First-principles data

When Ag2Cd4O14Sr9 (space group C2/m, No. 12) is calculated with HSE06, the magnetization M is 0.0 μB/atom.

We ran r2SCAN+rVV10 on GeSe2Sr (space group Pmc2_1, No. 26) and found that its magnetization M is 0.0 μB/atom.

When Sc2ZnN (space group P63/mmc) is calculated with r²SCAN, the magnetization M is 0.0 μB/atom.

When As2Mg (space group I4_122, No. 98) is calculated with r²SCAN, the magnetization M is 0.0 μB/atom.

We ran r²SCAN on SrAuAl6 (space group P4/mmm) and found that its magnetization M is 0.0 μB/atom.

We ran r²SCAN on AuPO4 (space group C2/c) and found that its magnetization M is 0.0 μB/atom.

When Ag3SiTe4 (space group I-42m, No. 121) is calculated with r2SCAN+rVV10, the magnetization M is 0.0 μB/atom.

We ran r2SCAN+rVV10 on CuRb2Se4Ta (space group Fddd, No. 70) and found that its magnetization M is 0.0 μB/atom.

When ordered LiIn0.5Al0.5Te2 (space group I-4, No. 82) is calculated with r2SCAN+rVV10, the magnetization M is 0.0 μB/atom.

When Br3KMg (space group Pnma, No. 62) is calculated with r²SCAN, the magnetization M is 0.0 μB/atom.

We ran r²SCAN on Al4C4Zr (space group P-3m1, No. 164) and found that its magnetization M is 0.0 μB/atom.

When weberite-type Na2O7Te2 is calculated with r2SCAN0, the magnetization M is 0.0 μB/atom.

When Li2Ni3Zn4 (space group P-3m1, No. 164) is calculated with GGA-PBEsol, the magnetization M is 0.0 μB/atom.

When Pb2SnSrTe4 (space group R-3m, No. 166) is calculated with r²SCAN, the magnetization M is 0.0 μB/atom.

When α-cristobalite silicon dioxide is calculated with r²SCAN, the magnetization M is 0.0 μB/atom.

We ran r²SCAN on BaTe2Tl2 (space group R-3m, No. 166) and found that its magnetization M is 0.0 μB/atom.

When Cu3O12Ti4Y (space group Im-3, No. 204) is calculated with r²SCAN (remark: the magnetic order is undecided), the magnetization M is 0.1 μB/atom.

We ran r²SCAN on NaSrAs (space group P-62m) and found that its magnetization M is 0.0 μB/atom.

When Ge4As2Te7 (space group R-3m) is calculated with r2SCAN+rVV10, the magnetization M is 0.0 μB/atom.

When LiCaP3O9 (space group P-1) is calculated with r2SCAN+rVV10, the magnetization M is 0.0 μB/atom.

When CrO5PZn (space group C2/c, No. 15) is calculated with r2SCAN+U, the magnetization M is 0.0 μB/atom.

When γ-brass Co2Zn11 is calculated with r²SCAN, the magnetization M is 0.1 μB/atom.

We ran r²SCAN on CoMnP2 (space group Pmc2_1, No. 26) and found that its magnetization M is 0.0 μB/atom.

When Ba4AsBr5 (space group Immm) is calculated with r2SCAN+rVV10, the magnetization M is 0.0 μB/atom.